Calculated properties

Q: What does PBEsol give for orthorhombic Ti8C3N (No. 21)?
A: The average distance between C and its 6 nearest neighbours is 2.092 Å.

Q: What does HSE06 give for Ge2SnN4 (R3m)?
A: The theoretical bandgap is 1.9 eV.